Compound, Case, Method, Remark, Reaction energy (negative = exothermic) [eV]
As DB (AsGaIn back-bonded) near Al₂O₃/In₀.₅Ga₀.₅As(001) with As termination, "1.4 Å into the In0.5Ga0.5As from interface 2, the lower As-terminated (001) face of In0.5Ga0.5As against Al2O3, total charge 0, reaction: As-H + H′2 → As-H′ + HH′", r²SCAN, one path at one site in one model; an end point may not be fully relaxed; the path dips below its start; not checked against measurements, 0.00
"near-interface Ge dangling bond (back bonds: 2 Ge, 1 O) in GeO₂ on Ge(001)", "0.9 Å into the Ge from interface 1, total charge -1, reaction: Ge-H → bare Ge + H in a nearby bond", HSE, "one path at one site in one model; a carrier stays in the bands, so the reacting atoms have another charge; not checked against measurements", 1.33
normal Hf-O bond in the near-interface region of HfO₂ on Ge(001), "1.8 Å into the amorphous HfO2 from interface 1, the upper (001) face of Ge against HfO2, total charge 0, reaction: among the atoms of Hf-O + H2O, a step that breaks Ge-Ge, O-Hf, O-Hf, Hf-O and O-H and forms Ge-O, Hf-O, Hf-O and O-H", HSE, one path at one site in one model; an end point may not be fully relaxed; the path dips below its start; not checked against measurements, -0.89
a C dangling bond (backed by three Si) near the interface of SiO2 on the polar faces of 4H-SiC, "0.8 Å into the 4H-SiC from interface 2, the C face, (000-1), of 4H-SiC against SiO2, total charge +1, reaction: among the atoms of C-H + H on an anion, a step that breaks O-H and forms C-H", r²SCAN, one path at one site in one model; the reactants have a lower arrangement; the same calculation in HSE06 missed its lab check, 0.94
N-vacancy defect near the interface of an amorphous Al₂O₃ film on amorphous Si₃N₄, "0.3 Å into the amorphous Si3N4 from interface 1, total charge +1, reaction: among the atoms of the N vacancy + H2, a step that breaks Si-Si, Al-O, Al-O and H-H and forms Si-H, Si-H, Al-O and Al-H", HISS, one path at one site in one model; not checked against measurements, -0.67
"three-coordinated Si dangling-bond site (neighbours: two Si, one O) near the interface of Al-doped HfO₂/SiO₂ on a Si(001) substrate", "0.4 Å into the Si from interface 4, the lower (001) face of Si against SiO2, total charge 0, reaction: Si• + H2 → Si-H + H", r2SCAN+rVV10, "one path at one site in one model; the released atom ends up bonded, not free; an end point may not be fully relaxed; the path dips below its start; the reactants have a lower arrangement; the same calculation in HSE06 missed its lab check", -0.11